When substitutional Sc in diamond (carbon) (charge state -1) is calculated with HSE06 hybrid DFT (remark: from a small supercell, whose images affect the defect strongly), the diagonal element of the isotropic on-site force-constant matrix of Sc is 32.7 eV/Å².